{"formula": "Sr2Mg3Zn4", "sg": "Cmce", "xc": "DFT (r2SCAN)", "interband ε2 (3 eV)": 6.8, "interband ε2 (5 eV)": 2.6}
{"formula": "HfGa", "sg": "Cmcm", "xc": "DFT (r2SCAN)", "interband ε2 (0.5 eV)": 19, "interband ε2 (0.75 eV)": 26, "interband ε2 (1 eV)": 25, "interband ε2 (1.25 eV)": 20, "interband ε2 (1.5 eV)": 18, "interband ε2 (2 eV)": 15}
{"formula": "YGaSn", "sg": "P3m1", "xc": "DFT (r2SCAN)", "interband ε2 (0.5 eV)": 28, "interband ε2 (0.75 eV)": 37, "interband ε2 (1 eV)": 40, "interband ε2 (1.25 eV)": 31, "interband ε2 (1.5 eV)": 26, "interband ε2 (2 eV)": 21}
{"formula": "Ca₃PtAl₃Ge₂", "sg": "P6̄2m", "xc": "DFT (r2SCAN)", "interband ε2 (3 eV)": 17, "interband ε2 (5 eV)": 7.5}
{"formula": "LaPd4Ge", "sg": "Cmmm", "xc": "DFT (r2SCAN)", "interband ε2 (0.5 eV)": 69, "interband ε2 (0.75 eV)": 68, "interband ε2 (1 eV)": 44, "interband ε2 (1.25 eV)": 28, "interband ε2 (1.5 eV)": 23, "interband ε2 (2 eV)": 16}
{"formula": "HfTiSnC", "sg": "P6̄m2", "xc": "DFT (r2SCAN)", "interband ε2 (3 eV)": 14, "interband ε2 (5 eV)": 12}
{"formula": "La₂Mg₅Ag₅", "sg": "Pmmm", "xc": "DFT (r2SCAN)", "interband ε2 (0.5 eV)": 90, "interband ε2 (0.75 eV)": 59, "interband ε2 (1 eV)": 38, "interband ε2 (1.25 eV)": 26, "interband ε2 (1.5 eV)": 20, "interband ε2 (2 eV)": 11}
{"formula": "Hf₅RuZn₄", "sg": "P4/mmm", "xc": "DFT (r2SCAN)", "interband ε2 (3 eV)": 14, "interband ε2 (5 eV)": 9.5}
{"formula": "Au₅ZnSn", "sg": "P4/mmm", "xc": "DFT (r2SCAN)", "interband ε2 (3 eV)": 5.9, "interband ε2 (5 eV)": 5.0}
{"formula": "LaNi₅B₂", "sg": "Immm", "xc": "DFT (r2SCAN)", "interband ε2 (0.5 eV)": 53, "interband ε2 (0.75 eV)": 38, "interband ε2 (1 eV)": 38, "interband ε2 (1.25 eV)": 41, "interband ε2 (1.5 eV)": 37, "interband ε2 (2 eV)": 24}
{"formula": "MgNb3Ru4", "sg": "I4/mmm", "xc": "DFT (r2SCAN)", "interband ε2 (0.5 eV)": 66, "interband ε2 (0.75 eV)": 41, "interband ε2 (1 eV)": 31, "interband ε2 (1.25 eV)": 29, "interband ε2 (1.5 eV)": 28, "interband ε2 (2 eV)": 36}
{"formula": "ScAuSb2", "sg": "Cm", "xc": "DFT (r2SCAN)", "interband ε2 (0.5 eV)": 60, "interband ε2 (0.75 eV)": 43, "interband ε2 (1 eV)": 33, "interband ε2 (1.25 eV)": 30, "interband ε2 (1.5 eV)": 27, "interband ε2 (2 eV)": 20}
{"formula": "ZrZnIn", "sg": "Cmmm", "xc": "DFT (r2SCAN)", "interband ε2 (3 eV)": 15, "interband ε2 (5 eV)": 11}
{"formula": "CoIrGaAl", "sg": "P4mm", "xc": "DFT (r2SCAN)", "interband ε2 (3 eV)": 12, "interband ε2 (5 eV)": 7.9}
{"formula": "Ca8Pd2Sn", "sg": "C2/m", "xc": "DFT (r2SCAN)", "interband ε2 (0.5 eV)": 48, "interband ε2 (0.75 eV)": 40, "interband ε2 (1 eV)": 30, "interband ε2 (1.25 eV)": 26, "interband ε2 (1.5 eV)": 18, "interband ε2 (2 eV)": 10}
{"formula": "V₄AuC₂As", "sg": "P6̄m2", "xc": "DFT (r2SCAN)", "interband ε2 (0.5 eV)": 77, "interband ε2 (0.75 eV)": 52, "interband ε2 (1 eV)": 50, "interband ε2 (1.25 eV)": 43, "interband ε2 (1.5 eV)": 31, "interband ε2 (2 eV)": 24}
{"formula": "MgRuSi₂", "sg": "Cmcm", "xc": "DFT (r2SCAN)", "interband ε2 (0.5 eV)": 23, "interband ε2 (0.75 eV)": 46, "interband ε2 (1 eV)": 28, "interband ε2 (1.25 eV)": 14, "interband ε2 (1.5 eV)": 12, "interband ε2 (2 eV)": 14}
{"formula": "Ta₆WAl", "sg": "Pm3̄", "xc": "DFT (r2SCAN)", "interband ε2 (0.5 eV)": 107, "interband ε2 (0.75 eV)": 87, "interband ε2 (1 eV)": 75, "interband ε2 (1.25 eV)": 48, "interband ε2 (1.5 eV)": 39, "interband ε2 (2 eV)": 26}
{"formula": "Zr3PdPt2Zn2In", "sg": "Amm2", "xc": "DFT (r2SCAN)", "interband ε2 (3 eV)": 13, "interband ε2 (5 eV)": 9.9}
{"formula": "Cu₂Ag₇", "sg": "I4/mmm", "xc": "DFT (r2SCAN)", "interband ε2 (0.5 eV)": 17, "interband ε2 (0.75 eV)": 8.2, "interband ε2 (1 eV)": 4.2, "interband ε2 (1.25 eV)": 1.7, "interband ε2 (1.5 eV)": 1.1, "interband ε2 (2 eV)": 1.5}
{"formula": "Zr₆GeTe₂", "sg": "P6̄2m", "xc": "DFT (r2SCAN)", "interband ε2 (3 eV)": 13, "interband ε2 (5 eV)": 9.1}
{"formula": "Au₂SbP₂", "sg": "C2/m", "xc": "DFT (r2SCAN)", "interband ε2 (0.5 eV)": 10, "interband ε2 (0.75 eV)": 16, "interband ε2 (1 eV)": 27, "interband ε2 (1.25 eV)": 21, "interband ε2 (1.5 eV)": 25, "interband ε2 (2 eV)": 23}
{"formula": "Y₃MgIn₃Te₈", "sg": "R3̄m", "xc": "r²SCAN+rVV10", "interband ε2 (3 eV)": 15, "interband ε2 (5 eV)": 9.4}
{"formula": "CaScPt", "sg": "Pnma", "xc": "DFT (r2SCAN)", "interband ε2 (0.5 eV)": 51, "interband ε2 (0.75 eV)": 33, "interband ε2 (1 eV)": 23, "interband ε2 (1.25 eV)": 23, "interband ε2 (1.5 eV)": 23, "interband ε2 (2 eV)": 12}
{"formula": "TiNb₃", "sg": "Fm3̄m", "xc": "DFT (r2SCAN)", "interband ε2 (0.5 eV)": 79, "interband ε2 (0.75 eV)": 32, "interband ε2 (1 eV)": 21, "interband ε2 (1.25 eV)": 21, "interband ε2 (1.5 eV)": 18, "interband ε2 (2 eV)": 16}
{"formula": "CaLa₃Pd₈", "sg": "R3m", "xc": "DFT (r2SCAN)", "interband ε2 (3 eV)": 17, "interband ε2 (5 eV)": 8.5}
{"formula": "Y2Ir4GaSn3", "sg": "P-4m2", "xc": "DFT (r2SCAN)", "interband ε2 (0.5 eV)": 54, "interband ε2 (0.75 eV)": 41, "interband ε2 (1 eV)": 27, "interband ε2 (1.25 eV)": 24, "interband ε2 (1.5 eV)": 20, "interband ε2 (2 eV)": 16}
{"formula": "Sr2MgPd4Bi3", "sg": "P-4m2", "xc": "r²SCAN+rVV10", "interband ε2 (0.5 eV)": 68, "interband ε2 (0.75 eV)": 35, "interband ε2 (1 eV)": 21, "interband ε2 (1.25 eV)": 21, "interband ε2 (1.5 eV)": 17, "interband ε2 (2 eV)": 10}
{"formula": "Sc₂MgRh₂", "sg": "P4/mbm", "xc": "DFT (r2SCAN)", "interband ε2 (3 eV)": 12, "interband ε2 (5 eV)": 9.7}
{"formula": "Ni₂PtSi₄", "sg": "R3̄m", "xc": "DFT (r2SCAN)", "interband ε2 (0.5 eV)": 36, "interband ε2 (0.75 eV)": 14, "interband ε2 (1 eV)": 8.9, "interband ε2 (1.25 eV)": 14, "interband ε2 (1.5 eV)": 20, "interband ε2 (2 eV)": 13}
{"formula": "LaFe₂Ge₂", "sg": "I4/mmm", "xc": "DFT (r2SCAN)", "interband ε2 (0.5 eV)": 26, "interband ε2 (0.75 eV)": 27, "interband ε2 (1 eV)": 29, "interband ε2 (1.25 eV)": 27, "interband ε2 (1.5 eV)": 21, "interband ε2 (2 eV)": 15}
{"formula": "Ca₂LaRhPt₂Pb₃", "sg": "Amm2", "xc": "DFT (r2SCAN)", "interband ε2 (0.5 eV)": 43, "interband ε2 (0.75 eV)": 29, "interband ε2 (1 eV)": 24, "interband ε2 (1.25 eV)": 29, "interband ε2 (1.5 eV)": 24, "interband ε2 (2 eV)": 19}